Simulation summary

HSEsol run on Bi2ZnB2O7 (Pba2) finished: calculated band gap = 3.6 eV; vs measured: Bi2ZnB2O7 (phase not stated): band gap = 3.03 eV
PBE0 run on L12 Pd3Sn finished: E_f = -0.7 eV atom⁻¹